First-principles data

hexagonal CoWN2 [P63mc] by PBEsol+SOC (remark: not the ground state) -> magnetic moment 0.62 μB per atom
rhombohedral cesium niobate [R3m] by HSE06 hybrid DFT -> formation energy per atom -2.37 eV atom⁻¹
rhombohedral SrBaBr2 [R-3m] by GGA-PBEsol -> volume per atom 45.0 A^3/atom
cubic W3Pd [Pm-3n] by r2SCAN meta-GGA -> volumetric mass density 17.54 g/cc, average nearest-neighbor distance 2.571 angstrom, a-axis length 4.994 angstrom, average nearest-neighbor distance at the 14-coordinate W site 2.902 angstrom
Sr2ZnAgP2 [P-6m2] by PET-OMat-S (machine-learned potential) -> volume per atom 23.5 A^3/atom
RbNa2H3 [Immm] by GGA-PBEsol -> transverse wave speed cT in a polycrystalline solid 2.477 km/s, elastic Debye temperature θD 311.0 K
orthorhombic SrCaIr4Ge4 [Cmmm] by WC -> density of states N(E) averaged over approximately EF ± 0.2 eV 0.272 states/eV per atom
Sc2TiPt3 [Immm] by r2SCAN meta-GGA -> density of states N(E) averaged over approximately EF ± 0.2 eV 0.511 states/eV per atom